monoclinic RuO2 (ruthenium(IV) oxide) [C2/m, monoclinic] | r²SCAN+rVV10 | N(E) within ~0.4 eV of E_F: 0.592 states/eV per atom